According to BEEF-vdW, a (101) film of Ti3RuZn2 (about 9 Å thick ({310} on the underlying cubic axes), with Hf for the outermost Ti) has a net spin moment of 0.1 μB per atom.
According to r2SCAN0, scheelite-type calcium tungsten oxide has a calculated width of the largest electronic gap close to EF of 6.786 eV and a calculated gap between the highest occupied and lowest unoccupied levels of 6.786 eV.
At the r²SCAN level, the Hg1 S3 Te2 Zn4 (112̄0) surface (R3m, no. 160) (film 8.1 angstroms in thickness) shows a conduction band minimum below the vacuum level of 3.9 eV.
According to r²SCAN, the Ag1 Co1 (101̄0) surface (P3̄m1, no. 164) (film 9.3 angstroms in thickness) has a DOS within ~0.2 eV of EF of 0.651 states/eV per atom, a spin polarization near EF of -59.79 % and a largest local spin magnetic moment μ_spin of 2.100 μ_B.
According to HSE, the C4 N1 Zr5 (0 1 0) surface (Immm, no. 71) (film 7.0 angstroms in thickness) has a calculated electronic band gap of 0.0 eV.
At the r²SCAN level, Zr replacing La (Zr_La) in Bi5 Hf1 La3 (P6₃/mcm, no. 193) (sublattice concentration 1/12) (remark: doubtful) shows a DOS within ~0.4 eV of EF of 0.303 states/eV per atom.
At the GGA-PBEsol level, F5 In1 Mg1 (C2/c, no. 15) shows a calculated width of the largest electronic gap close to EF of 4.589 eV and a calculated gap between the highest occupied and lowest unoccupied levels of 4.589 eV.
According to r2SCAN+rVV10, As2 Rb2 V1 (Ibam, no. 72) has a largest local spin magnetic moment μ_spin of 1.416 μ_B.
At the GGA-PBEsol level, the Os1 Si3 Th1 (1 0 0) surface (I4mm, no. 107) (film 8.4 angstroms in thickness) shows a work function of 4.2 eV.
At the r²SCAN level, Al5 As4 Ga3 P4 (P1, no. 1) shows a formation energy of -0.2 eV/atom.
According to r²SCAN, the (110) surface of Ta2VFe (P4/mmm) (8.7 Å film) (remark: doubtful) has a work function of 4.6 eV.
At the MEAM (force field) level, Co2 Fe1 Ni2 (R3m, no. 160) shows a K0 of 209 GPa.
At the GGA-PBEsol level, Mn1 Sb1 Ti1 (Pnma, no. 62) shows a DOS within ~0.4 eV of EF of 0.666 states/eV per atom, a spin polarization near EF of -23.14 % and a largest local spin magnetic moment μ_spin of 2.373 μ_B.
At the MACE-MPA-0+D3(BJ) (machine-learned potential) level, I replacing Te (I_Te) (site 1 of 5) in Cd1 Hg5 Se1 Te5 (P1, no. 1) (sublattice concentration 1/10) shows a substitution energy of -0.4 eV.
At the LDA level, the As2 Ga3 In1 N2 (112̄0) surface (R3m, no. 160) (film 9.1 angstroms in thickness) shows a conduction band minimum below the vacuum level of 4.6 eV.
According to r2SCAN+rVV10, tin sesquioxide (Sn₂O₃) (R3̄, no. 148) has a CBM effective mass of 0.94 mₑ.
At the SevenNet-0 (machine-learned potential) level, RuIr3Co (C2/m) shows a formation energy of 0.0 eV/atom.
At the r²SCAN level, the (100) surface of In3PAs2 (Imm2) (6.4 Å film) shows a mean nearest-neighbour distance of 2.576 Å, a separation of the film's two opposite outermost atomic planes of 4.809 Å and a shortest interatomic distance of 2.519 Å.
According to HISS, the Cu1 Ga1 Sn1 (101̄1) surface (R3̄m, no. 166) (film 11.0 angstroms in thickness) (remark: doubtful: it includes the strain energy of another functional's geometry) has a surface energy of 0.8 J m⁻².
According to optB88-vdW, the La2 Pd1 Rh2 (1 0 1) surface (P4/mbm, no. 127) (film 5.1 angstroms in thickness) (remark: doubtful: it includes the strain energy of another functional's geometry) has a surface energy of 1.3 J m⁻².
At the MS-B86bl level, AgRh3Ni3Pt2 (Cm) shows a DOS within ~0.4 eV of EF of 1.253 states/eV per atom, a spin polarization near EF of -18.47 % and a largest local spin magnetic moment μ_spin of 0.895 μ_B.
According to r²SCAN, a neutral missing Ga atom (V_Ga) in Al1 Ba1 Ga1 (P4/nmm, no. 129) (24-site supercell, all Δμ = 0 relative to the elemental phases) (remark: doubtful) has a formation enthalpy of 2.3 eV.
According to HSE, the C1 Mo1 V1 (112̄0) surface (P3m1, no. 156) (film 7.4 angstroms in thickness) (remark: doubtful: it includes the strain energy of another functional's geometry) has a surface energy of 3.7 J m⁻².
At the PET-OMat-S (machine-learned potential) level, Ba3Ag8 (Immm) shows a formation energy of -0.2 eV/atom.